DFT results

| Formula | Symmetry | Case | Method | Remark | Surface energy [J/m²] |
|---|---|---|---|---|---|
| Rb2Pd3Se4 | Fddd | (0 1 0) surface plane, 5.5 Å thick film | DFT-PBEsol | - | 0.72 |
| NiZnSn2 | P-3m1 | (10-10) surface, 14.7 Å film | PET-OMat-S (machine-learned potential) | - | 0.73 |
| HfNi3 | R-3m | (0001) surface plane, 12.7 Å thick film | r²SCAN+rVV10 | - | 2.69 |
| ThNiIn | P-62m | (10-10) surface plane, 18.8 Å thick film | DFT-PBEsol | - | 1.57 |
| Mg3H2Cl4 | I4/mmm | (1 0 0) surface plane, 10.9 Å thick film | revPBE+D3(BJ) | doubtful: it includes the strain energy of another functional's geometry | 0.38 |
| CoCuSi4 | R-3m | (11-20) surface plane, 7.7 Å thick film | PET-OMat-S (machine-learned potential) | - | 1.11 |
| Ti2CN | P-3m1 | (10-10) surface, 5.2 Å film | MACE-MPA-0 (machine-learned potential) | - | 2.76 |
| copper indium oxide | P3m1 | (11-20) surface plane, 8.6 Å thick film | revPBE+D3(BJ) | doubtful: it includes the strain energy of another functional's geometry | 0.88 |